crystal  system  theory  remark  lower limit of log10 of the uptake rate on H-terminated Si(110) over that on SiO2 (400 °C)  lower limit of log10 of the uptake rate on H-terminated Si(110) over that on SiO2 (500 °C)  lower limit of log10 of the uptake rate on H-terminated Si(110) over that on SiO2 (600 °C)  upper limit of log10 of the uptake rate on H-terminated Si(110) over that on SiO2 (400 °C)  upper limit of log10 of the uptake rate on H-terminated Si(110) over that on SiO2 (500 °C)  upper limit of log10 of the uptake rate on H-terminated Si(110) over that on SiO2 (600 °C)
Si(110), with one H on each top Si atom versus amorphous SiO2 with 4.1 OH per nm²  initial uptake of SiHCl3 with no inhibitor, partial pressure of the precursor: 10 Pa  transition-state theory on optB88-vdW//r2SCAN+rVV10 (no better than guessing on published processes)  r2SCAN+rVV10 missed its lab check on sticking probabilities; first steps on ideal surfaces, not a film's selectivity; one patch of a glass that a learned potential made; the limits are for a further step that takes 1 s or no time; the slab has a lower form; this approach missed its lab check on selectivity  -13.3  -11.3  -9.8  -8.7  -7.3  -6.3